Computed values

interstitial Cu at the Σ3 (112)[1-10] symmetric tilt grain boundary in rock-salt TiN (most stable site, one solute atom per 0.88 nm²) was studied in DFT-r2SCAN, where its smallest Cu-N spacing around the Cu solute equals 1.94 angstrom, its smallest Cu-Ti spacing around the Cu solute equals 2.57 angstrom, its Q_Bader(Cu solute) equals 0.42 e and its Voronoi atomic volume of segregated Cu equals 9.6 Å3.

Within rev-vdW-DF2, solid Ga(CH2SiMe3)3 (CH2SiMe3 has SMILES C[Si](C)(C)[CH2-]) (molecular crystal, space group P-1, 2 formula units per primitive cell, hypothetical packing copied from the In analogue) (remark: this method missed its lab check on differences between like compounds; this functional's sublimation energies depend on the pseudopotentials) is found to have a solid-to-gas enthalpy change at 298 K of 104.1 kJ/mol.

interstitial O near the interface of amorphous ZrO2 on amorphous Al2O3 (4.4 Å into the amorphous ZrO2 from interface 2, bonded to 2 O + 1 Zr at charge +2, bonded to 3 Zr at charge -2, Fermi level at the VBM of amorphous ZrO2, against O2 molecules) was studied in DFT-r2SCAN (remark: one site in one model; not checked against measurements), where its ΔH_f (q = +2) equals 0.44 eV, its ΔH_f (q = +1) equals 0.20 eV, its ΔH_f (q = 0) equals 0.68 eV and its ΔH_f (q = -1) equals 1.78 eV.

A Zn atom (bonded to 4 O; 2.60 Å from the defect) at an O vacancy holding two H (charge 0; as two H on metals; the missing O was bonded to 1 In, 1 Ga and 2 Zn; nearest metals Ga at 1.8 Å, Zn at 2.1 Å, In at 2.4 Å, Zn at 2.6 Å and Ga at 3.3 Å) in amorphous InGaZnO_x (In/Ga/Zn molar ratio 1/1/4) was studied in HSE06 on r2SCAN geometries (remark: such values missed their lab check; a learned potential made the glass), where its ⁶⁷Zn NMR quadrupolar coupling parameter C_Q equals -19.2 MHz.

K in solid solution in MoSi2 [I4/mmm] (rich limits set by the pure elements or spontaneous vacancies, ignoring other compounds) was studied in PBEsol on r2SCAN geometries (remark: the same calculation in r2SCAN missed its lab check; may not be converged with the cell's size; this route is in doubt), where its Mo-rich equilibrium activation enthalpy of diffusion via V_Si, with its most stable site as the zero of energy equals 1.99 eV and its equilibrium activation energy for diffusion by the Si vacancy mechanism, relative to its most stable site (Si-rich limit) equals 2.90 eV.

A surface Ir atom (bonded to 9 Ir, and to Ti and I of the adsorbate; 1.2 Å below the adsorbate-free surface's top heavy atom; one of 2 alike) beside intact adsorbed TiI4 on Ir(111) surface with a 1/4 ML (2×2) oxygen overlayer in fcc hollow sites (coverage 0.98 per nm²) was studied in r2SCAN on r2SCAN+rVV10 geometries (remark: at best metastable, as a reacted form is lower; a bond of the surface opens), where its atoms-in-molecules (AIM) charge on Ir in the ground state equals -0.16 e and its Q_Bader of Ir (final state, incl. core-hole charge) equals -0.30 e.

Within TASK on r2SCAN geometries, crystalline InGaZnO4 (R3m) at a substitutional Te doping level of 1.4×10²¹/cm³ (Ga-site fraction 11.1%) (crystal with Ga and Zn in separate layers, periodic array of neutral dopants, at the undoped r2SCAN lattice, site symmetry m, no spin-orbit coupling) (remark: not checked against measurements; another form is close in energy, and other methods may prefer it) is found to have a shift of the valence band maximum on doping, referenced to the host atomic cores of 0.010 eV, a Bloch character retained by the valence band edge of 90 %, a Te character of the VBM of 0.5 % and a difference in valence band edge energy between spin channels (minority minus majority) of 0.012 eV.

The etch step (*Ge)3GeH + N2O(g) → (*Ge)2GeH-O-*Ge + N2(g) (N2O inserting O into the Ge-Ge back bond) on H-terminated Ge(111) (one H per surface Ge atom) (1.25 nm² cell) was studied in HSE06-D3(BJ)//r2SCAN+rVV10 with a ωB97M-V cluster correction (remark: r2SCAN+rVV10 missed its lab check on barriers; a lower path may exist), where its forward barrier from the adsorbed state equals 2.51 eV, its relative TS energy (separated reactants = 0) equals 2.35 eV, its reverse barrier from the adsorbed products equals 5.18 eV and its effective barrier (largest energy rise from an earlier to a later state along the pathway, including desorption) equals 2.51 eV.